r²SCAN predicts that the SrZn2Sn2 (010) surface (P2_1/m, #11) (9.0 Å thick film) has a mean nearest-neighbour distance of 2.833 Å, a film thickness t from the outermost nuclear positions of 7.292 Å and a minimum distance between any two atoms of 2.603 Å.

r2SCAN+D3(BJ) predicts that a sheet of NbW2MoS8 (Pm) (1 layer) has a mean nearest-neighbour distance of 2.409 Å, a distance between the outermost atomic planes of 3.124 Å, a lattice constant a of 3.222 Å and a length of lattice vector b of 11.19 Å.

r²SCAN predicts that the Ti3Ir2NiInAl2 (010) surface (Amm2, #38) (6.2 Å thick film) has a mean nearest-neighbour distance of 2.530 Å, a film thickness t from the outermost nuclear positions of 4.853 Å and a minimum distance between any two atoms of 2.483 Å.

HSE06 gives the (001) surface of BaSiF6 (Fm-3m) (12.8 Å film) a mean nearest-neighbour distance of 1.796 Å, a film thickness t from the outermost nuclear positions of 11.86 Å and a minimum distance between any two atoms of 1.631 Å.

GGA-PBEsol predicts that a (010) surface slab of Hf3Pd2NiGaAl2 (approximately 12 Å in thickness, {10-10}-oriented in the parent hexagonal frame, gold in place of the outermost palladium) has a mean nearest-neighbour distance of 2.589 Å, a distance between the outermost atomic planes of 10.55 Å and a shortest interatomic distance between a substituted site and the remainder of the film of 2.662 Å.

r²SCAN predicts that the (110) surface of CrCuAl (P4/nmm) (8.3 Å film) has a mean nearest-neighbour distance of 2.398 Å, a film thickness t from the outermost nuclear positions of 6.559 Å and a minimum distance between any two atoms of 2.216 Å.

GGA-PBEsol gives a (100) surface slab of YbCu2Si2 (around 8 angstroms thick, outermost copper swapped out for gold) a mean nearest-neighbour distance of 2.459 Å, a distance between the outermost atomic planes of 6.495 Å and a shortest interatomic distance between a substituted site and the remainder of the film of 2.376 Å.

GGA-PBEsol gives the NbRu3Co2Al4 (110) surface (P4mm, #99) (6.4 Å thick film) a mean nearest-neighbour distance of 2.496 Å, a film thickness t from the outermost nuclear positions of 4.515 Å and a minimum distance between any two atoms of 2.385 Å.

r²SCAN predicts that the FeIr5 (010) surface (Cm, #8) (6.8 Å thick film) has a mean nearest-neighbour distance of 2.565 Å, a film thickness t from the outermost nuclear positions of 5.195 Å and a minimum distance between any two atoms of 2.516 Å.

GGA-PBEsol predicts that the TiNb3Ga2 (010) surface (Cmmm, #65) (13.0 Å thick film) has a mean nearest-neighbour distance of 2.739 Å, a film thickness t from the outermost nuclear positions of 10.68 Å and a minimum distance between any two atoms of 2.718 Å.

GGA-PBEsol gives a (100) surface slab of NiAu2In (thickness ≈ 8 Å, indexed as {110} in the underlying tetragonal cell, Sn substituted for the outermost In) a mean nearest-neighbour distance of 2.717 Å, a distance between the outermost atomic planes of 6.746 Å and a shortest interatomic distance between a substituted site and the remainder of the film of 2.858 Å.

r²SCAN predicts that the Ti4SnC2Se (11-20) surface (P-6m2, #187) (6.4 Å thick film) has a mean nearest-neighbour distance of 2.214 Å, a film thickness t from the outermost nuclear positions of 6.083 Å and a minimum distance between any two atoms of 2.017 Å.

r²SCAN gives the Nb3V3Pt2 (10-10) surface (R32, #155) (10.1 Å thick film) a mean nearest-neighbour distance of 2.526 Å, a film thickness t from the outermost nuclear positions of 8.847 Å and a minimum distance between any two atoms of 2.408 Å.

r²SCAN predicts that the Y2PtSi (001) surface (P2_1/m, #11) (7.3 Å thick film) has a mean nearest-neighbour distance of 2.778 Å, a film thickness t from the outermost nuclear positions of 5.883 Å and a minimum distance between any two atoms of 2.666 Å.

r2SCAN+D3(BJ) gives a nanosheet of TaPtSe3Te (Cm, #8) (1-layer) a mean nearest-neighbour distance of 2.543 Å, a distance between the outermost atomic planes of 3.512 Å, a lattice constant a of 3.633 Å and a length of lattice vector b of 6.132 Å.

r²SCAN gives the TiTaSn (001) surface (I4/mmm, #139) (7.3 Å thick film) a mean nearest-neighbour distance of 2.820 Å, a film thickness t from the outermost nuclear positions of 4.578 Å and a minimum distance between any two atoms of 2.818 Å.

r²SCAN predicts that the Sr2Ca2Mg (110) surface (I4/mmm, #139) (5.9 Å thick film) has a mean nearest-neighbour distance of 3.531 Å, a film thickness t from the outermost nuclear positions of 3.092 Å and a minimum distance between any two atoms of 3.452 Å.

HSE06 gives the Sc3BiS6 (010) surface (P2_1/m, #11) (3.8 Å thick film) a mean nearest-neighbour distance of 2.465 Å, a film thickness t from the outermost nuclear positions of 3.339 Å and a minimum distance between any two atoms of 2.400 Å.

GGA-PBEsol predicts that a (001) surface slab of ScNiAl2 (around 13 angstroms thick, outermost aluminum swapped out for zinc) has a mean nearest-neighbour distance of 2.463 Å, a distance between the outermost atomic planes of 12.42 Å and a shortest interatomic distance between a substituted site and the remainder of the film of 2.416 Å.

r²SCAN gives the W2Al5 (100) surface (P4/mbm, #127) (4.6 Å thick film) a mean nearest-neighbour distance of 2.582 Å, a film thickness t from the outermost nuclear positions of 4.016 Å and a minimum distance between any two atoms of 2.568 Å.

GGA-PBEsol gives a (110) film of Cu4Al (about 12 Å thick ({210} on the underlying cubic axes), with Ni for the outermost Cu) a mean nearest-neighbour distance of 2.454 Å, a distance between the outermost atomic planes of 10.84 Å and a shortest interatomic distance between a substituted site and the remainder of the film of 2.359 Å.

HSE06+D3 predicts that a nanosheet of Al2Te5 (C2/m, #12) (layer count 2) has a mean nearest-neighbour distance of 2.653 Å, a distance between the outermost atomic planes of 11.02 Å and an average interlayer spacing of 6.979 Å.

r²SCAN predicts that the hexagonal ditantalum nitride (10-11) surface (P-31m, #162) (6.7 Å thick film) has a mean nearest-neighbour distance of 2.079 Å, a film thickness t from the outermost nuclear positions of 5.689 Å and a minimum distance between any two atoms of 2.041 Å.

r²SCAN gives the (110) surface of Fr2KAlCl6 (Fm-3m) (7.5 Å film) a mean nearest-neighbour distance of 2.644 Å, a film thickness t from the outermost nuclear positions of 6.648 Å and a minimum distance between any two atoms of 2.247 Å.